Compound; Space group; System; Method; Result
GaSb; I-4m2; -2.25% uniaxial strain along [110], other dimensions held; PBEsol; "mean distance to the nearest neighbour 2.805 Å; shortest distance from Sb to its first shell of neighbours 2.805 Å; longest distance from Sb to its first shell of neighbours 3.069 Å"
Sc5GaN6; P2/m; on the lattice of Sc5InN6; PBEsol; "mean distance to the nearest neighbour 2.230 Å; mean distance from the Ga site to its 6 nearest neighbours 2.233 Å"